{"formula": "SrLaON", "sg": "Pmma, #51", "case": "300 K", "xc": "r2SCAN meta-GGA", "frequency below which heat is carried in 100 nm grains (50%) [cm-1]": 69, "frequency below which heat is carried in 100 nm grains (90%) [cm-1]": 172}
{"formula": "cesium magnesium bromide", "sg": "P6_3/mmc, #194", "case": "300 K", "xc": "r²SCAN+rVV10", "frequency below which heat is carried in 100 nm grains (50%) [cm-1]": 63, "frequency below which heat is carried in 100 nm grains (90%) [cm-1]": 228}